compound, case, theory, remark, result
amorphous Al₂O₃ (7.2 F nm⁻²), "top Al atom (originally bonded to 2 O and 2 F), periodic surface cell, 1.11 nm² in area", r²SCAN+rVV10, "one patch of a glass that a learned potential made; the surface is metastable, as it has a lower form", "Al Bader charge 2.60 e; shortest Al-surface bond distance, d_min 1.75 Å"
5-coordinate surface site on α-AlF₃(01-12), "top Al atom (originally bonded to 5 F) carrying 3 NH2 (the surface has 3 F fewer), periodic surface cell, 1.92 nm² in area", r²SCAN+rVV10, a state may be metastable, "Al Bader charge 2.57 e; summed ligand Bader charge -2.38 e; outward displacement of the Al atom 0.10 Å; shortest Al-surface bond distance, d_min 1.77 Å; residual coordination number of the Al atom to the surface 2"